Simulation summary

formula, system, theory, remark, change in E_ads with respect to the pristine surface (positive = less strongly bound) [eV]
NH2 on (211)-oriented rhodium with a preadsorbed MeCp density of 1.7 × 10¹⁴ cm⁻², 1.78 nm² surface supercell, r2SCAN+rVV10//rev-vdW-DF2, the same calculation in rev-vdW-DF2 missed its lab check on clean surfaces; the layer has a lower arrangement that the search missed; the slab's lower magnetic state isn't used; the clean surface's cell may differ in width, 0.07
Mo(CH2CHCH2)4 adsorbed on the Mo(110) surface precovered with 9.1 × 10^14 CO/cm², 1.75 nm² surface supercell, rev-vdW-DF2, "this method missed its lab check on clean surfaces; includes a transfer of charge that depends on the cell, and is probably overstated; it binds differently on the clean surface", 1.55
CH3OH on (111)-oriented iridium with a preadsorbed MeCp density of 1.9 × 10¹⁴ cm⁻², 1.61 nm² surface supercell, rev-vdW-DF2, this method missed its lab check on clean surfaces; the clean surface's cell may differ in width; it binds differently on the clean surface, 0.17
NH3 on ruthenium(10-15) with a chd precoverage of 1.2 per nm², "1.69 nm² cell, chd: 1,3-cyclohexadiene", optB88-vdW//rev-vdW-DF2, the same calculation in rev-vdW-DF2 missed its lab check on clean surfaces; the clean surface's cell may differ in width, 0.24